Formula, Symmetry, System, Theory, Remark, ΔE relative to the Pmn21 configuration [meV/atom]
W2SSe3, P3m1, -, optB88-vdW, -, 5.449
GaAlAs2, Pmc2_1, -, PET-MAD-S 1.6 (machine-learned potential), -, 0.766
GeSiO4, C2/m, -, rigid-ion Morse (force field), -, 1.524
MgZn3S4, Pm, ordered Pm structure with 33% unlike-atom pairs, GGA-PBEsol, -, 2.951
SnGeS2, P1, -, GGA-PBEsol, doubtful: it includes the strain energy of another functional's geometry, -2.433
Ge2SSe, Cc, -, HSE03, doubtful: it includes the strain energy of another functional's geometry, -0.422
MgZn3O4, Pm, -, GGA-PBE, -, -2.239